Calculated properties

Q: What does DFT-r2SCAN give for AlInSe3 (space group R3m)?
A: The formation enthalpy is -0.83 eV per atom.

Q: What does DFT-PBEsol give for Ca3Cu2FeN4 (space group P-4m2)?
A: The average volume per atom is 13.6 Å3/atom.

Q: What does DFT-r2SCAN give for Sr2NaSbO (space group P4/mmm)?
A: The averaged effective mass of the heavier carrier type (electron or hole) is 0.22 m₀.

Task: estimate the DFT-r2SCAN result for CrTiN2 (space group R-3m).
Answer: mass per unit volume 5.79 g/cm3, ΔE vs. competing phases 29 meV/atom, cohesion energy 5.81 eV per atom and DOS at the Fermi level 0.25 per eV per atom

Task: estimate the DFT-r2SCAN result for Al7InAu8Na2 (space group C2).
Answer: average volume per atom 21.1 Å3/atom

Q: What does r2SCAN with spin-orbit coupling give for Bi2S2AtI (space group Pmm2)?
A: The valence-band-edge spin splitting calculated with r²SCAN is 348 meV, the conduction-band-edge spin splitting calculated with r²SCAN is 84 meV and the ΔE_valley (VBM, r2SCAN) is 348 meV.

Q: What does r2SCAN+rVV10, from the Fermi surface give for AlGa6Cd (space group Pm)?
A: The average plasma frequency is 4.59 eV.

Q: What does DD-r2SCANH with spin-orbit coupling give for GeTeS (space group I212121)?
A: The calculated band gap Eg is 1.49 eV.